Simulation summary

[SOGGA11] orthorhombic Co₄NiAl₃ [#65] (remark: doubtful: it includes the strain energy of another functional's geometry): alloy formation enthalpy from the Cmmm parent compounds Co₅Al₃ and Ni₅Al₃ = 9.552 meV/atom
[LDA] orthorhombic CoNi₄Al₃ [#65] (remark: doubtful: it includes the strain energy of another functional's geometry): alloy formation enthalpy from the Cmmm parent compounds Co₅Al₃ and Ni₅Al₃ = 18.26 meV/atom